{"formula": "MnPd2Al4", "sg": "R-3m", "xc": "GGA-PBEsol", "E_form [eV/atom]": -0.60}
{"formula": "Ba2 Bi1 Pd4 Sn3", "sg": "No. 115", "xc": "DFT-LDA", "E_form [eV/atom]": -0.74}
{"formula": "K2LiRhF6", "sg": "Fm-3m", "xc": "DFT-LDA", "E_form [eV/atom]": -2.60}
{"formula": "As1 Hf6 P3 Sc2", "sg": "No. 38", "xc": "TM", "remark": "doubtful: it includes the strain energy of another functional's geometry", "E_form [eV/atom]": -0.94}